HSE06 on r²SCAN geometries run on Si (Fd-3m), O on Si's site at the perfect screw dislocation, Burgers vector 1/2⟨110⟩, line along ⟨110⟩, core structure: glide set, reconstructed with a double period, one defect per 15.4 Å of line (remark: the same calculation in r2SCAN missed its lab check) finished: binding energy to the dislocation (positive if they attract, charge 0) = 2.52 eV